Formula & Space group & System & Theory & Remark & Result \\
\hline
the gas-phase dissociation TaMeCl4⁻ → TaCl4 + CH3⁻ & - & - & ωB97M-V//ωB97X-D3(BJ) & not checked against measurements & energy change on dissociation at 0 K 4.56 eV \\
5-layer WS$_{2}$ with AbA BcB AbA CaC AbA stacking & - & bottom-up stacking notation, uppercase anions & optB86b-vdW & not checked against measurements & out-of-plane distance between the interfacial atomic planes of layers 1 and 2 from the bottom 3.068 Å; out-of-plane distance between the interfacial atomic planes of layers 2 and 3 from the bottom 3.066 Å; out-of-plane distance between the interfacial atomic planes of layers 3 and 4 from the bottom 3.067 Å; out-of-plane distance between the interfacial atomic planes of layers 4 and 5 from the bottom 3.069 Å \\
bilayer of α-In2Se3 (fourfold side down) with its upper layer shifted 1/6 of the cell's long diagonal from AbBcA AcCbA stacking & - & sites lettered from the bottom, anions in capitals, AbBcA BaAcB is at 1/3 & r²SCAN+rVV10 & not checked against measurements; rough, as the gap is nearly or fully closed; a layer's own planes slip at some shifts, so it may keep its form only by symmetry & energy relative to AbBcA BaAcB stacking 51.49 meV per unit cell; van der Waals gap (distance between facing atomic planes) 3.315 Å; change in electrostatic potential from the bottom vacuum to the top vacuum -2460.6 mV \\
Sn-doped SiGe (F-43m, 6.25% of Si sites substituted, 1.5×10²¹ cm⁻³) & - & long-range-ordered alloy, regularly spaced neutral dopants, constrained to the pristine r2SCAN cell, no SO coupling & TASK on r²SCAN geometries & not checked against measurements & ratio of doped to pristine conduction band velocity where E$_{F}$ would lie with one electron per dopant, corrected for the array's zone folding 1.01; Bloch character of the unfolded conduction band at the filling level for one electron per dopant atom 97 %; Sn contribution to the conduction band at the energy reached by filling it with one electron per dopant 3.7 %; conduction-band character from the original atom on the dopant site before substitution, at the one-electron-per-dopant Fermi level 3.0 % \\
SiH$_{4}$ in solid form & - & molecular crystal, space group P212121, 4 formula units per primitive cell, hypothetical packing copied from the Ge analogue & rev-vdW-DF2 & this method missed its lab check on differences between like compounds; melting and decomposition are ignored; the crystal has an imaginary mode; this functional's sublimation energies depend on the pseudopotentials & log₁₀[p$_{vap}$(-175 °C)/Pa] 1.5; log₁₀[p$_{vap}$(-125 °C)/Pa] 4.9; log₁₀[p$_{vap}$(25 °C)/Pa] 8.0; solid–vapour equilibrium temperature at 1 Torr 104 K \\
hexagonal germanium dioxide & - & interstitial Cu atom (Cu$_\text{i}$), at the energy minimum of the migration path & HSE06 hybrid DFT & not checked against measurements & lowest principal value of the elastic dipole tensor for q = +1, E$_{F}$ = E$_{VBM}$ (positive = expansive) 1.0 eV; P$_{2}$ (principal elastic dipole components ordered P$_{1}$ ≤ P$_{2}$ ≤ P$_{3}$, positive = expansive), q = +1, E$_{F}$ = E$_{VBM}$ 1.9 eV; maximum eigenvalue of the elastic dipole tensor P$_{ij}$ for q = +1 and E$_{F}$ = E$_{VBM}$ (positive = expansive) 3.6 eV \\
*PH$_{3}$ → *PH$_{2}$ + *H on Mo$_{3}$Si(110) (Si-terminated) & - & - & rev-vdW-DF2 & - & P-H bond length in the transition state (breaking bond) 1.91 Å; modulus of the imaginary harmonic frequency of the transition structure on a rigid slab 394 1/cm; net Bader charge of the adsorbate at the transition state -0.39 e; ZPE correction to the forward barrier -0.10 eV \\
gas-phase reaction Zn(C2H5)(dmap) → Zn(dmap) + C2H5 & - & dmap: 1-dimethylamino-2-propoxide & a collision-limit estimate on ωB97M(2)//PBE0-D3(BJ) with Lindemann falloff & not checked against measurements & lg(k$_{upper}$ / s⁻¹) at 300 °C, 100 Pa of N$_{2}$ -6.6 \\
4H-SiC & P63mc & vacancy of Si next to interstitial O, 4H polytype, charge +1, spin 1/2, on the hexagonal site of Si, about Cs symmetry, nucleus: Si with 4 C at 1.87 to 1.98 Å, 3.15 Å from the atom with the most spin & DD-PBE0 on HSE06 geometries & a lower, rearranged state exists; the isotropic part lacks core polarization & ²⁹Si isotropic hyperfine coupling constant 2.63 MHz; anisotropic ²⁹Si hyperfine constant b (A∥ = a + 2b) -0.43 MHz \\
an isolated pair of neutral O and Pt atoms & - & lowest electronic state found, classical scattering by the repulsive part of the potential, by centre-of-mass energy & scalar-relativistic CCSD(T) & not checked against measurements & diffusion cross-section Q⁽¹⁾ at E = 100 eV 2.86 Å²; diffusion cross-section Q⁽¹⁾ at E = 300 eV 1.79 Å²; diffusion cross-section Q⁽¹⁾ at E = 1000 eV 0.956 Å²; diffusion cross-section Q⁽¹⁾ at E = 3000 eV 0.466 Å² \\
dissociation of adsorbed cyclo[CH(O)CHCH$_{2}$CH$_{2}$CHCH] into cyclo[CH(O)CHCH$_{2}$CHCHCH]* and H* on Ir(111) & - & - & harmonic transition-state theory on rev-vdW-DF2 & this method missed its lab check on barriers & log10(k$_{f}$/s⁻¹) at 200 °C 11.3; log10(k$_{f}$/s⁻¹) at 300 °C 11.6; log10(k$_{f}$/s⁻¹) at 400 °C 11.9; base-10 logarithm of the per-site reverse rate constant in s⁻¹ at 300 °C and unit coverages 4.5 \\
threefold-coordinated C atom with one dangling bond and three Si neighbours, near the interface between Al$_{2}$O$_{3}$ and 4H-SiC(0001) & - & 1.0 Å into the 4H-SiC from interface 2, the C face, (000-1), of 4H-SiC against Al2O3, total charge +1, reaction: C-H → bare C + H in a nearby bond & r2SCAN meta-GGA & one path at one site in one model; the products have a lower arrangement; only H's modes are counted; the same calculation in HSE06 missed its lab check & change in forward barrier height due to zero-point energy, for hydrogen -0.151 eV; zero-point vibrational energy (ZPVE) correction to the forward barrier height, deuterium case -0.107 eV; zero-point correction to the reverse barrier with hydrogen -0.141 eV; ΔZPE‡_rev (D) -0.100 eV; ΔE$_{ZPE}$ (reaction, H) -0.010 eV; zero-point energy correction to the reaction energy, with deuterium -0.007 eV \\
O2 adsorbed on Si0.5Ge0.5(100)-(2×1), with one Cl on each dimer atom & - & coverage 0.82 per nm², reacted: split into 2 × O (on Si), 1 O-O bond opened & r²SCAN+rVV10 & not checked against measurements; one random arrangement of the alloy; other products may be lower & E$_{ads}$ for reactive adsorption from the gas phase (negative if exothermic) -7.48 eV \\
gas-phase reaction Bi(OtBu)3 + H2O → Bi(OH)(OtBu)2 + tBuOH & - & - & transition-state theory on PBE0-D3(BJ) & not checked against measurements; the barrier from the reactants' complex may be much higher & lg(k′/s⁻¹) at 200 °C and 100 Pa coreactant partial pressure, pseudo-first-order -0.4; lg(k′/s⁻¹) at 300 °C and 100 Pa coreactant partial pressure, pseudo-first-order 0.0; lg(k′/s⁻¹) at 400 °C and 100 Pa coreactant partial pressure, pseudo-first-order 0.2 \\
fcc Cu Σ5(210)[001] STGB (Ge on a host site at the boundary) & - & 0.14 nm² of boundary per Ge atom, tensile test along the boundary normal at T = 0 K, in-plane lattice constants held fixed, 30-site bicrystal, shortest in-plane dimension 3.6 Å, boundary separation 12 Å & r2SCAN meta-GGA & not checked against measurements; usually a few % past an instability & ideal tensile strength σ$_{max}$ (peak normal stress) 13.8 GPa \\
gas-phase dissociative ionization e⁻ + HfF4(SMe2) → HfF3(SMe2) + F⁺ + 2 e⁻ & - & - & ωB97M-V//ωB97X-D3(BJ) & not checked against measurements & thermochemical reaction threshold ΔE(0 K) 24.47 eV \\
gaseous ZnCl2(AsH3) & - & - & PBE0-D3(BJ) & - & electric dipole moment 4.87 D; E(HOMO) -8.24 eV; theoretical frontier orbital energy gap 6.92 eV; zero-point vibrational energy 68.4 kJ mol⁻¹; standard-state entropy at 298 K 400 J/(mol K); harmonic vibrational frequency of the most intense IR band 894 1/cm \\
(Zn, Zr)-codoped w-GaN with Zn on 4.17% and Zr on 4.17% of cation sites & - & fully relaxed, one Ga$_{44}$Zn$_{2}$Zr$_{2}$N$_{48}$ SQS, lowest unconstrained polarization switching pathway found for 48 f.u. & HSE06 on r²SCAN+rVV10 geometries & - & theoretical band-gap energy (at the transition state) 2.94 eV \\
(Zn, Si)-codoped w-AlN with Zn on 8.33% and Si on 8.33% of cation sites & - & (0001) film, biaxial strain ε = 0%, one Al$_{40}$Zn$_{4}$Si$_{4}$N$_{48}$ quasirandom cell, no domain walls & r2SCAN meta-GGA & not checked against measurements & stiffness matrix element C11 395 GPa; stiffness matrix element C12 136 GPa; stiffness matrix element C13 105 GPa; stiffness matrix element C33 379 GPa; stiffness matrix element C44 117 GPa \\
SiH2Cl2 adsorbed on Si-terminated PtSi(011) (axes b < a < c) & - & - & rev-vdW-DF2 & - & ΔZPVE on adsorption 0.01 eV; Bader charge on the adsorbate (net) -0.04 e; ΔΦ upon adsorption (1 adsorbate per 1.58 nm²) -0.16 eV; upper end of the adsorbate's harmonic vibrational spectrum 2210 1/cm \\
additional F atom in a-TiSi & - & 2.05, 2.15, 2.16 and 2.24 Å from four nearby titanium atoms, at one cell's lowest-energy site & r2SCAN meta-GGA & a learned potential made the glass & Bader effective charge of F -0.86 e; rough estimate of the partial volume of fluorine 8.6 Å3; change in the cell's magnetic moment on adding F 0.85 μB; max. displacement u$_{max}$ of the host atoms (reached by Si) 1.09 Å \\
tetragonal CaZn$_{2}$Ge$_{2}$ & I4/mmm & r2SCAN-optimized geometry & HSE06 hybrid DFT & - & Fermi velocity averaged over the Fermi surface 8.37 ×10⁵ m/s \\
sublimation 1/2 Al2(NMe2)4(Me)2(s) → AlC5H15N2(g) & - & ordered model of a disordered molecular solid, space group P21/c, 4 formula units in the primitive cell, assumed isostructural with the gallium analog & r²SCAN-D4//rev-vdW-DF2 & the same calculation in rev-vdW-DF2 missed its lab check on differences between like compounds & electronic sublimation energy (no vibrational corrections) 160.1 kJ mol⁻¹; subl. enthalpy (298 K, ΔE$_{static}$ − 2RT approximation) 155.1 kJ mol⁻¹ \\
Be-substituted rocksalt MgO (1 Be_Mg per 16-f.u. cell) & - & (111) film at +2% biaxial strain, space group Cm, pseudocubic axes a ≤ b ≤ c & r²SCAN+rVV10 & this method missed its lab check; r2SCAN+rVV10 missed a lab check of how strain shifts anatase's soft mode & soft-mode frequency (E ∥ a) 365 1/cm; soft-mode frequency ω$_{s}$ in the b direction 365 1/cm; c-axis soft-mode frequency 365 1/cm; a-axis soft-mode contribution normalized to the a-axis ionic dielectric constant 0.19; relative weight of the soft mode in the phonon part of the permittivity (E ∥ b) 0.16; fraction of the c-axis ionic permittivity due to the soft mode 0.16 \\